DFT results

According to PBE, the (100) surface of orthorhombic OsB2 in Pmmn (5.7 Å film) has an electron work function of 5.1 eV. According to PBEsol, a slab cut parallel to the (111) plane of Zr (~10 Å thick, outermost Zr replaced by Ta) has an electron work function of 4.6 eV. According to PBEsol, the (010) surface of orthorhombic SnSi₂CGe₂ in No. 44 (d_slab = 5.8 Å) has an electron work function of 4.9 eV. At the PBE level, the (100) surface of orthorhombic Ni₂CuSn in No. 40 (d_slab = 6.4 Å) shows an electron work function of 4.4 eV.